Computed values

r²SCAN+rVV10 run on Ti5Si [Cmmm], (1 0 0) slab, 3.9 Å film finished: surface energy = 1.96 J/m2
SevenNet-l3i5 (machine-learned potential) run on CsTl2NbTe4 [I-42m], (0 0 1) slab, 9.0 Å film finished: surface energy = 0.05 J/m2
DFT (PBEsol) run on CaRu2As2 [I4/mmm], (1 0 0) slab, 4.2 Å film finished: surface energy = 1.57 J/m2
DFT (LDA) run on NpI3 [P63/m], (0001) surface, 9.1 Å film (remark: not the ground state; doubtful: it includes the strain energy of another functional's geometry) finished: surface energy = 0.40 J/m2
DFT (PBEsol) run on BaZrP2 [R-3m], (11-20) surface, 7.8 Å film finished: surface energy = 0.89 J/m2
LDA+U run on Ta2Co2AlSb [I-42d], (110) surface, 10.2 Å film (remark: doubtful: it includes the strain energy of another functional's geometry) finished: surface energy = 2.62 J/m2
SCAN+rVV10 run on Pt8Ge [I4/mmm], (0 0 1) slab, 7.9 Å film (remark: doubtful: it includes the strain energy of another functional's geometry) finished: surface energy = 2.14 J/m2
r²SCAN+SOC run on Ba6Mg2In [Fmmm], (1 0 0) slab, 9.1 Å film (remark: doubtful: it includes the strain energy of another functional's geometry) finished: surface energy = 0.38 J/m2
DFT (r2SCAN) run on CrRu2 [Pnma], (0 1 0) slab, 6.0 Å film (remark: doubtful) finished: surface energy = 2.36 J/m2
DFT (r2SCAN) run on Ta2NbCN2 [P3m1], (11-20) slab, 7.4 Å film finished: surface energy = 3.07 J/m2
PET-MAD-S 1.6 (machine-learned potential) run on RuRhAlSi [F-43m], (110) surface, 8.3 Å film finished: surface energy = 1.96 J/m2
DFT (PBEsol) run on SrSnO3 [R-3c], (11-20) surface, 5.8 Å film finished: surface energy = 1.05 J/m2
PBEsol+D3(BJ) run on ordered Ba0.5Sr0.5Au2 [P6/mmm], (11-20) slab, 9.5 Å film (remark: doubtful: it includes the strain energy of another functional's geometry) finished: surface energy = 1.25 J/m2
hybrid DFT (HSE06) run on La2Zr2O5Te2 [I4/mmm], (1 0 1) slab, 12.2 Å film finished: surface energy = 0.72 J/m2
AM05 run on Pt3Au [Pmmm], (1 1 0) slab, 9.1 Å film (remark: doubtful: it includes the strain energy of another functional's geometry) finished: surface energy = 1.84 J/m2
DFT (LDA) run on MgAu2AgAl2 [P-3m1], (11-20) surface, 9.0 Å film (remark: doubtful: it includes the strain energy of another functional's geometry) finished: surface energy = 1.17 J/m2
DFT (PBEsol) run on Zr2Ti2CrN5 [I4mm], (1 1 0) slab, 8.7 Å film (remark: not the ground state) finished: surface energy = 1.28 J/m2
r²SCAN+SOC run on W5Ag [Cmmm], (1 0 0) slab, 9.1 Å film finished: surface energy = 2.82 J/m2
DFT (PBEsol) run on Ag4Cu3Al [R3m], (11-20) slab, 4.2 Å film finished: surface energy = 1.33 J/m2
hybrid DFT (HSE06) run on ordered Ga0.6Al0.4P0.4Sb0.6 [R3m], (11-20) slab, 4.1 Å film (remark: doubtful: it includes the strain energy of another functional's geometry) finished: surface energy = 0.45 J/m2
PET-OMat-S (machine-learned potential) run on YbAu2 [I4/mmm], (1 1 0) slab, 5.2 Å film finished: surface energy = 0.83 J/m2
r²SCAN+D3(BJ) run on HfTaCN [P3m1], (11-20) slab, 6.2 Å film finished: surface energy = 3.61 J/m2
DFT (LDA) run on PtNi2Si4 [R-3m], (11-20) slab, 3.7 Å film (remark: doubtful: it includes the strain energy of another functional's geometry) finished: surface energy = 1.90 J/m2
PET-MAD-S 1.6 (machine-learned potential) run on Mg4Rh2Ag3 [P-3m1], (10-10) slab, 15.4 Å film finished: surface energy = 1.53 J/m2
MACE-MPA-0 (machine-learned potential) run on Hf5Zn [P4/mmm], (1 1 0) slab, 8.9 Å film finished: surface energy = 1.60 J/m2
vdW-DF-cx run on RuIrCuAl [P4mm], (1 1 0) slab, 10.1 Å film (remark: doubtful: it includes the strain energy of another functional's geometry) finished: surface energy = 2.43 J/m2
r²SCAN+D3(BJ)+SOC run on SrCaAuAl [Amm2], (110) surface, 10.9 Å film (remark: doubtful: it includes the strain energy of another functional's geometry) finished: surface energy = 0.79 J/m2
hybrid DFT (HSE06) run on Si2CSn [Fmm2], (1 0 0) slab, 5.5 Å film (remark: doubtful: it includes the strain energy of another functional's geometry) finished: surface energy = 1.16 J/m2
r²SCAN+rVV10 run on Sc4IrCoNi2 [R-3m], (11-20) slab, 6.6 Å film finished: surface energy = 1.91 J/m2
DFT (r2SCAN) run on Lu2Zr2O7 [C2/m], (1 1 0) slab, 16.3 Å film finished: surface energy = 1.32 J/m2
SevenNet-l3i5 (machine-learned potential) run on KAlS2 [C2/c], (001) surface, 10.1 Å film finished: surface energy = 0.45 J/m2
DFT (PBEsol) run on Mn3Ga4 [R-3m], (0001) slab, 13.0 Å film finished: surface energy = 1.51 J/m2